orthorhombic AlScGe (#63), crystal structure from r2SCAN, cell edges a, c, b in order of increasing length by LAK + Boltzmann transport with a constant mean free path (remark: the same calculation in r2SCAN missed its lab check) -> Hall carrier density at 295 K from the absolute value of the average Hall coefficient 1.67 ×10²² cm⁻³, Hall mobility per nanometre of carrier mean free path (T = 295 K) 1.92 cm2/V·s
PtSi(011) slab with one C atom substituted at the Pt site 1.0 Å below its Si-terminated surface, lattice parameters b < a < c, C moves off the lattice site on relaxation by r²SCAN+rVV10 on rescaled rev-vdW-DF2 geometries (remark: the same calculation in rev-vdW-DF2 missed its lab check on pure metals) -> substitution energy of C for Pt (C referenced to gas-phase CH4 minus 2 H2, Pt to solid Pt) 4.24 eV, E_segr from a like site at 4.0 Å depth to this site (negative if exothermic) 0.08 eV
isolated neutral Rh–Cs diatomic system, head-on impact, CM-frame energies, lowest electronic state obtained by scalar-relativistic r²SCAN (remark: not checked against measurements) -> distance of closest approach r0 at E = 1000 eV 0.721 angstrom, distance of closest approach r0 at E = 3000 eV 0.521 angstrom
gaseous WO2F, name: fluorodioxotungsten by ωB97M-V without VV10//ωB97X-D3(BJ) (remark: not checked against measurements) -> mean electronic polarisability at zero frequency 6.41 Å3